Computed values

Task: estimate the r2SCAN result for Ba5SrO6 [C2/m].
Answer: formation energy -2.78 eV atom⁻¹